r²SCAN+rVV10 gives Cs5LiSb2 [P63/mmc] a Cs 5p electron count per atom (filled states) of 6.0, an occupied Cs 5p band centre relative to the VBM of -9.89 eV, a Sb 5s electron count per atom (filled states) of 1.8, an occupied Sb 5s band centre relative to the VBM of -7.31 eV, a Sb 5p electron count per atom (filled states) of 4.8 and an occupied Sb 5p band centre relative to the VBM of -0.51 eV.

HSE predicts that the potassium silver uranium telluride K₂Ag₂UTe₄ [#12] has a calculated E_g^dir of 1.30 eV.

r²SCAN gives Li2ZnGeSe4 [Pc] an energy offset between the first and second valence bands of 0.02 eV.

r²SCAN gives Pd₃Ga₂Al₈ intermetallic [#65] a bulk modulus K of 104 GPa.